DFT results

| Formula | Case | Method | Remark | Barrier height from the separately adsorbed reactants [eV] |
|---|---|---|---|---|
| reaction NiCp2* + H* → Ni(Cp)* + CpH* on Ni(111) | - | rev-vdW-DF2 | this method missed its lab check; the path may rise further; only an estimate, as no saddle converged | 0.68 |
| reaction of adsorbed Al(CH3CH(CH2)CH3)3 with adsorbed RuF5 to give adsorbed Al(CH3CH(CH2)CH3)3F and RuF4 on the Al/Ru-terminated (110) surface of RuAl | - | optB88-vdW//rev-vdW-DF2 | the same calculation in rev-vdW-DF2 missed its lab check; close to its periodic image, so may depend on the cell's size; further bonds break past the saddle | 0.36 |
| MoCl4* + SiI3* → MoCl3* + SiClI3* over the Mo/Si-terminated (110) surface of the tetragonal polymorph of MoSi2 | - | rev-vdW-DF2 | this method missed its lab check | 1.33 |
| the reaction cyclo[C(CH3)CH(O)CHCHCH]* + O* → cyclo[C(CH3)CH(O)CHCCH]* + OH* on Ir(100) | - | RPBE//rev-vdW-DF2 | the barrier may be too low, as DFT didn't follow the whole path | 1.20 |
| 1,5-cyclooctadiene* + O* → cyclo[CH2CH2CHCHCH2CHCHCH]* + OH* over Pt(111) | cod: 1,5-cyclooctadiene | r2SCAN+rVV10//rev-vdW-DF2 | the same calculation in rev-vdW-DF2 missed its lab check | 1.02 |
| reaction Zr(CH3)2Cp2* + H* → Zr(CH3)2(Cp)* + CpH* on Si-terminated ZrSi2(021) (axes c < a < b) | - | rev-vdW-DF2 | this method missed its lab check; the saddle is only one stage's, and another may be higher; a much lower path may exist; DFT didn't follow the whole path | 2.49 |
| reaction Mo(CH2CHCH2)Cp(CO)2* + O* → Mo(CH2CHCH2)(CO)2* + cyclo[CH(O)CHCHCHCH]* on Mo(321) precovered with 10.8 O per nm² | cell cross-section 1.67 nm^2 | r2SCAN+rVV10//rev-vdW-DF2 | the same calculation in rev-vdW-DF2 missed its lab check on clean surfaces' barriers; an adsorbed state may be short-lived; it may split as it lands; the barrier may be far too high, as the path may not begin at the reactant's lowest pose; only an estimate, as no saddle converged | 3.16 |
| reaction ZrI4* + AlI3* → AlI4* + ZrI3* on Al-terminated D023-ZrAl3(110) | - | rev-vdW-DF2 | this method missed its lab check; the path's real top is probably higher; only an estimate, as no saddle converged; further bonds break past the saddle; the top lies below the separated reactants or products | 0.77 |
| reaction Cu(dmap)* + H* → Cu* + Hdmap* on Al/Cu-terminated θ-CuAl2(101) | Hdmap: 1-dimethylamino-2-propanol, dmap: 1-dimethylamino-2-propoxide | r2SCAN+rVV10//rev-vdW-DF2 | the same calculation in rev-vdW-DF2 missed its lab check; the surface itself rearranges; only an estimate, as no saddle converged | 1.69 |
| Si3H8_ads + F_ads → SiH3SiH2SiH2_ads + HF_ads on the Si-terminated C54-TiSi2(111) surface pre-covered by 13.2 fluorine atoms per square nanometre | cell cross-section 1.36 nm^2 | rev-vdW-DF2 | this method missed its lab check on clean surfaces' barriers; the surface itself rearranges; the layer rearranges into a lower form than its reference; it may split as it lands; the layer has a lower arrangement that the search missed; the barrier may be too high, as the path starts above the reactants' lowest state; the search may have missed a lower arrangement of the layer; may include a further rebuilding of the surface; the layer is metastable | 2.56 |